Calculated properties

crystal; space group; system; method; remark; result
monoclinic selenium disulfide (SeS₂); C2; biaxially strained by +1% in the (010) plane; PBE0; -; computed smallest direct gap 2.940 eV
B1 calcium sulfide; -; biaxially strained by +2.4% in the (111) plane; PBE; -; "lowest optical phonon at the zone centre (negative if imaginary) 197.1 cm⁻¹; mean electronic relative permittivity 4.937; long-wavelength refractive index (mean over directions) 2.222; birefringence (extraordinary less ordinary index) -0.016"
tetragonal N₂TeTh₂; I4/mmm; -; PBEsol; doubtful: two programs disagree under PBEsol; birefringence (extraordinary less ordinary index) -0.275
trigonal ordered Mg₀.₁₂₅Zn₀.₈₇₅S; P3m1; biaxially strained by +2% in the (0001) plane; HSE06@PBE; -; computed band gap 3.1 eV
orthorhombic B₂GaIn₂Sb₅; Imm2; -; MACE-MPA-0 (machine-learned potential); without LO-TO splitting; highest zone-center phonon frequency 445 cm-1
monoclinic hafnium tantalum palladium silicide (HfTaPd₂Si₄); Pm; biaxially strained by +2% in the (100) plane; r2SCAN; -; "lattice constant a 4.790 Å; lattice constant b 3.673 Å; lattice constant c 7.387 Å; density 8.748 g/cm³; mean distance to the nearest neighbour 2.504 Å; shortest distance from Pd to its first shell of neighbours 2.464 Å"
rhombohedral strontium vanadium manganese oxide (Sr₃VMnO₈); R3m; -; LDA+U; -; largest spin moment on one atom 1.823 μB
hexagonal SSeTa; P6₃mc; -; PBE+D3(BJ); -; "density 8.007 g/cm³; mean distance to the nearest neighbour 2.509 Å; lattice constant a 3.362 Å; lattice constant c 12.37 Å; mean distance from the Ta site to its 6 nearest neighbours 2.532 Å"
Pd5GaAs; P4/mmm; +0.5% uniaxial strain along [110]; SevenNet-l3i5 (machine-learned potential); -; volume 16 Å³/atom
orthorhombic lithium nickel phosphide (LiNiP); Pnma; -; PET-OMat-S (machine-learned potential); -; "shear modulus (Hill average) 54.53 GPa; Young's modulus (Hill average) 139.3 GPa; Poisson's ratio (Hill average) 0.277; longitudinal speed of sound in a polycrystal 6.411 km/s; transverse speed of sound in a polycrystal 3.561 km/s; elastic Debye temperature 509.6 K"
monoclinic gold sodium telluride (AuNaTe₄); P2/c; -; PBE+D3; doubtful: it includes the strain energy of another functional's geometry; formation energy -0.2 eV/atom
tetragonal As₂Ga₃P; I4̄m2; -; PBE; -; bulk modulus 66 GPa
orthorhombic tungsten titanium oxide (WTiO₄); Cmmm; [010] axis strained uniaxially by +2%; PET-MAD-S 1.6 (machine-learned potential); -; "energy relative to the unstrained cell 5.627 meV/atom; uniaxial stress, positive in tension 8.220 GPa"
monoclinic ordered Ta₁.₆Nb₀.₄Ge; C2/m; -; SevenNet-0 (machine-learned potential); -; "shear modulus (Hill average) 34.13 GPa; Young's modulus (Hill average) 96.29 GPa"
rhombohedral COTiZn; R3m; biaxially strained by +1.5% in the (101̄0) plane; PET-OMat-S (machine-learned potential); -; lowest optical phonon at the zone centre (negative if imaginary) 129.6 cm⁻¹
orthorhombic scandium tin bismuth oxide (ScSn₂BiO₆); Imm2; biaxially strained by -1.5% in the (001) plane; PBE; -; volume 15 Å³/atom